crystal; case; theory; remark; result
an isolated pair of neutral Fe and As atoms; lowest electronic state found, relative to the separate atoms; scalar-relativistic PBE0; not checked against measurements; interaction energy at a separation of 2 Å -1.349 eV
niobium–thallium neutral-atom pair in isolation; lowest electronic state found, relative to the separate atoms; scalar-relativistic LDA; not checked against measurements; "interaction energy at a separation of 0.8 Å 727.1 eV; interaction energy at a separation of 0.9 Å 442.5 eV; interaction energy at a separation of 1 Å 277.2 eV"
arsenic–lead neutral-atom pair in isolation; lowest electronic state found, relative to the separate atoms; scalar-relativistic Hartree-Fock; not checked against measurements; "interaction energy at a separation of 0.35 Å 9325.4 eV; interaction energy at a separation of 0.4 Å 6445.3 eV; interaction energy at a separation of 0.45 Å 4559.5 eV; interaction energy at a separation of 0.5 Å 3251.2 eV; interaction energy at a separation of 0.6 Å 1735.0 eV; interaction energy at a separation of 0.7 Å 1004.3 eV"
lithium–silver neutral-atom pair in isolation; lowest electronic state found, relative to the separate atoms; scalar-relativistic PBE0; not checked against measurements; "interaction energy at a separation of 0.1 Å 9485.7 eV; interaction energy at a separation of 0.125 Å 6532.9 eV; interaction energy at a separation of 0.15 Å 4738.9 eV; interaction energy at a separation of 0.2 Å 2799.0 eV; interaction energy at a separation of 0.25 Å 1813.2 eV; interaction energy at a separation of 0.3 Å 1215.9 eV"
niobium–iridium neutral-atom pair in isolation; lowest electronic state found, relative to the separate atoms; scalar-relativistic ωB97M-V; not checked against measurements; "interaction energy at a separation of 0.8 Å 651.5 eV; interaction energy at a separation of 0.9 Å 385.3 eV; interaction energy at a separation of 1 Å 229.8 eV"
sodium–osmium neutral-atom pair in isolation; lowest electronic state found, relative to the separate atoms; scalar-relativistic PBE0; not checked against measurements; "interaction energy at a separation of 0.6 Å 666.5 eV; interaction energy at a separation of 0.7 Å 386.0 eV; interaction energy at a separation of 0.8 Å 237.5 eV"
an isolated pair of neutral Al and Pt atoms; lowest electronic state found, relative to the separate atoms; scalar-relativistic MP2; not checked against measurements; "interaction energy at a separation of 0.6 Å 815.3 eV; interaction energy at a separation of 0.7 Å 481.6 eV; interaction energy at a separation of 0.8 Å 296.4 eV"
an isolated pair of neutral Zn and Bi atoms; lowest electronic state found, relative to the separate atoms; scalar-relativistic r2SCAN; not checked against measurements; "interaction energy at a separation of 0.35 Å 8672.0 eV; interaction energy at a separation of 0.4 Å 5975.9 eV; interaction energy at a separation of 0.45 Å 4235.0 eV; interaction energy at a separation of 0.5 Å 3033.5 eV; interaction energy at a separation of 0.6 Å 1604.1 eV; interaction energy at a separation of 0.7 Å 909.0 eV"